Simulation summary

compound & space group & method & result \\
\hline
Hf2TiRu3 & P4/mmm & DFT-r2SCAN & bulk modulus B 214 GPa \\
K2SnTeO6 & R3 & DFT-r2SCAN & energy above the ground-state hull 6 meV per atom; cohesive energy 4.10 eV/atom; crystal density 4.51 g/cm3; formation energy per atom including spin-orbit coupling -1.665 eV/atom \\
Mg3NiRh2Sn3 & P-62m & DFT-r2SCAN & average Mg Bader charge 1.59 e; average Ni Bader charge -0.87 e; average Rh Bader charge -1.65 e; average Sn Bader charge -0.20 e \\
Ca2N & Fd-3m & DFT-r2SCAN & interstitial electron count per f.u. 0.52 \\
Tl3CuZn2F9 & C2/m & DFT-r2SCAN & enthalpy of formation -2.19 eV/atom \\
Tl2PbCl2F2 & I4/mmm & r2SCAN shifted to the HSE06 gap+SOC & photon energy hν at the 1 per micron onset of direct absorption 3.12 eV; theoretical absorption onset relative to the band gap 0.02 eV; photon energy hν at the 10 per micron onset of direct absorption 3.79 eV; α at 589 nm (direct transitions only) 0.00 per μm; theoretical maximum power conversion efficiency of a 0.5 μm thick solar cell from direct absorption 3.2 % \\
V3O4F2 & P21 & r2SCAN+U & hole effective density of states (Nv) at 300 K 5.2e+20 per cm³; splitting between the top valence band and the next same-spin band 0.14 eV; separation of the valence-band edges of the two spin channels 2.18 eV \\
Ca2Bi2O5 & P21/c & DFT-r2SCAN & occupation n_6s per Bi atom 1.6; occupied Bi 6s band centre relative to the VBM -8.58 eV; occupation n_6p per Bi atom 1.6; occupied Bi 6p band centre relative to the VBM -3.71 eV; occupation n_2p per O atom 5.1; occupied O 2p band centre relative to the VBM -2.40 eV \\
Ti2Pd9Pt & P4/mmm & DFT-r2SCAN & CIE 1976 lightness 85; CIELAB a* -1; b* value 2; C* value in CIELAB color space 2 \\
Mg4Ga5 & C2/m & DFT-r2SCAN & abs. cross section per particle volume (small sphere in water, 400–700 nm) 6.4 μm²/μm³; abs. cross section per particle volume (small sphere in water, 700–1350 nm) 2.7 μm²/μm³ \\
Ca2PdAuP2 & P-6m2 & DFT-r2SCAN & CIE 1976 lightness 68; CIELAB a* -3; b* value -2; C* value in CIELAB color space 4 \\
CsRbMoS4 & P21/m & r2SCAN+rVV10 shifted to the HSE06 gap & refractive index extrapolated to infinite wavelength 2.26; clamped-ion dielectric permittivity ε(∞) 5.11; n(589 nm) 2.52; birefringence Δn at long wavelengths 0.051; birefringence at 589 nm 0.096; photon energy hν at the 1 per micron onset of direct absorption 2.61 eV \\